Computed values

compound & space group & theory & calculated bandgap [eV] \\
\hline
Li$_{5}$PO & C2/m, no. 12 & HSE06 & 2.27 \\